DFT results

Calculations on triclinic C$_{28}$H$_{20}$CuN$_{6}$O$_{8}$S$_{2}$ (No. 2) with HSE06 yield a computed energy gap of 2.55 eV.
With HSE06, we obtain for triclinic IO$_{3}$ (No. 2) a computed energy gap of 3.47 eV.
With HSE06, we obtain for tetragonal Mg$_{14}$CoAlO$_{16}$ (No. 123) a computed energy gap of 1.88 eV.
With HSE06, we obtain for orthorhombic LiMnHfS$_{4}$ (No. 74) a computed energy gap of 1.09 eV.
With r²SCAN, we obtain for tetragonal Hf$_{2}$WNi (No. 123) a computed energy gap of 0.00 eV.
With HSE06, we obtain for PdSnAs (P21/c) a computed energy gap of 0.00 eV.
Calculations on CsCrH4 (C2/m) with HSE06 yield a computed energy gap of 2.63 eV.
With HSE06, we obtain for Na4USe5 (I4/m) a computed energy gap of 1.58 eV.